Calculated properties

Crystal; Space group; Method; Bulk modulus [GPa]
SrAl2O(BO3)2; P6322, no. 182; r2SCAN; 102
LaIr2BeSi; I4mm; r2SCAN; 120